Computed values

Calculations on a-Al3V (melt-quenched, begun with parallel moments, atoms at rest) with PBEsol + Kubo-Greenwood (remark: this method missed its lab check on glasses; a learned potential made the glass) yield a spin-resolved residual resistivity, spin parallel to the initial moments of 330 μΩ cm and a spin-down residual resistivity, down being antiparallel to the initial moments of 330 μΩ cm.
With r2SCAN + Kubo-Greenwood on PBEsol geometries, we obtain for antisite disorder in Ni3Al (Pm-3m) (long-range order parameter 0.90, where 1 is ordered and 0 random, begun with parallel moments, atoms at rest, averaged over directions) (remark: not checked against measurements; the extrapolation to zero broadening is over 20% unsure; spin-orbit coupling, which is left out, would probably raise it; functionals differ widely on it; any ferromagnetism of this host is weak, and may not be real; this functional tends to overestimate metals' moments) a spin-up residual resistivity (spin parallel to the initial moments) of 40 μΩ cm and a residual electrical resistivity of the down-spin subband alone (initial moments taken as spin up) of 170 μΩ cm.
With r2SCAN + Kubo-Greenwood on PBEsol geometries, we obtain for randomly placed V atoms on Ni sites in nickel silicide (NiSi) (Pnma) (3.1 per 100 lattice sites, or 6% of the Ni sites, begun with parallel moments, atoms at rest, averaged over directions) (remark: this functional tends to overestimate metals' moments) a spin-up residual resistivity (spin parallel to the initial moments) of 140 μΩ cm and a residual electrical resistivity of the down-spin subband alone (initial moments taken as spin up) of 190 μΩ cm.
With r2SCAN + Kubo-Greenwood on PBEsol geometries, we obtain for antisite disorder in intermetallic CoAl (Pm-3m) (long-range order parameter 0.51, where 1 is ordered and 0 random, begun with parallel moments, atoms at rest, averaged over directions) (remark: not checked against measurements; functionals differ widely on it; a cell changed shape, which a film might not allow; this functional tends to overestimate metals' moments) a spin-up residual resistivity (spin parallel to the initial moments) of 100 μΩ cm and a residual electrical resistivity of the down-spin subband alone (initial moments taken as spin up) of 980 μΩ cm.